Simulation summary

Calculations on randomly placed F atoms on Ni sites in Ni2Si [Pnma] (6.2 per 100 lattice sites, or 9% of the Ni sites) with GGA-PBEsol (remark: many defects may have changed form on relaxing) yield a d_min(F–F) of 2.19 Å, a minimum F–Si nearest-neighbor distance of 1.65 Å, a minimum F–Ni nearest-neighbor distance of 2.02 Å, a d_min(Si–Si) of 2.57 Å, a minimum Si–Ni nearest-neighbor distance of 2.18 Å and a d_min(Ni–Ni) of 2.38 Å.
With DFT-LDA, we obtain for monoclinic (P21/c) HfO2 with N on 3.12% of the anion sites and H on 3.12% of the anion sites (stress-free, Hf32O60N2H2 cell) a mean static relative permittivity at constant strain of 17.2, a smallest principal component of the clamped static dielectric tensor of 14.6, an intermediate principal value of the clamped static dielectric tensor of 18.1 and a largest principal static dielectric constant at fixed strain of 19.1.
With RPBE, we obtain for Ru_Ni at the (011) twin boundary of MnP-type NiSi (0.66 nm² per solute atom) (remark: not checked against measurements) a segregation energy at the most stable site, relative to a substitutional site in bulk NiSi (negative = favorable segregation) of -0.06 eV.
With DD-r2SCAN, we obtain for the O(N)–S(N) complex in wurtzite AlN (energetically preferred configuration in each charge state) (remark: the pair may not be bound; not checked against measurements) a ΔV_rel (q = +2, EF = EV) of 11.4 Å3, a relaxation volume in charge state +2 with the Fermi level at the conduction band minimum of 25.4 Å3, a dE_f/dε_∥ ((001) biaxial strain, tension positive, charge state +2, EF = E_VBM) of -67 meV/% and a formation energy strain slope, uniaxial tension ∥ [100], q = +2, EF − E_VBM = 0 of -24 meV/%.